Calculated properties

Compound & Symmetry & System & Method & Remark & Result \\
\hline
GdAl$_{0.75}$V$_{0.25}$O$_3$ & Pnma, No. 62 & random alloy & HSE06 & - & calculated energy gap 3.0 eV \\
AgIn3P2Te2 & P-4m2 & Ni on In's site, site 1d at 0 0 0.5 & r2SCAN+rVV10 with HSE06 band edges & further charges may be stable & unpaired electron number in the q = -1 state 2; unpaired electron number in the q = -2 state 1 \\
Mg6 S5 Se1 & C2/m, No. 12 & - & r2SCAN & - & formation energy -1.6 eV/atom \\
Ge1 In1 S3 & P-31m, No. 162 & N$_{\mathrm{S}}$, optimal growth conditions for forming the defect & r2SCAN+rVV10 with HSE06 band edges & - & formation energy at the VBM for charge state +1 2.17 eV; formation energy at the VBM for charge state 0 2.84 eV; formation energy at the VBM for charge state -1 3.81 eV \\
(100)-oriented L21 Pd$_2$MnAl surface & - & terminated by a half layer of MnAl over 2 Pd & r2SCAN & - & local moment on the manganese atoms nearest the surface 4.33 μ_B \\
Au2 F12 Mg1 & P-4m2, No. 115 & - & r2SCAN+rVV10 & - & energy above the convex hull 141 meV/atom; atomisation energy per atom 2.81 eV/atom; D$_{calc}$ 4.76 g/cm^3; energy of formation including the spin-orbit interaction -1.506 eV/atom \\
antiperovskite Ca$_3$SnO & - & Ca$_{\mathrm{i}}$, optimal growth conditions for forming the defect & r2SCAN with HSE06 band edges & further charges may be stable & formation energy (E$_F$ = E$_g$/2) 5.26 eV \\
(10-11)-oriented Fe3 Hf2 V1 surface & R-3m, No. 166 & terminated by a half layer of Fe over Hf & r2SCAN & - & surface energy 2.8 J m⁻² \\
hafnium(IV) sulfide & P6$_3$/mmc, No. 194 & Li$_{\mathrm{i}}$, optimal growth conditions for forming the defect & r2SCAN+rVV10 with HSE06 band edges & - & formation energy (E$_F$ = E$_g$/2) -0.71 eV \\
(001)-oriented Gd1 Rh1 Si1 surface & Pnma, No. 62 & terminated by a half layer of Si over a half layer of Rh, a half layer of Rh, a half layer of Si and Gd & r2SCAN & - & tensile surface stress τ averaged over in-plane directions 1.0 N/m \\
(001)-oriented As1 S3 Sc1 surface & Pnma, No. 62 & terminated by S over As, from the bulk band edges & r2SCAN+rVV10 & - & electron affinity (EA) 5.1 eV \\
(110)-oriented Cu1 Ga1 Se1 Te1 surface & Cc, No. 9 & terminated by Cu over Te, from the bulk band edges & HSE06 & - & electron affinity (EA) 3.8 eV \\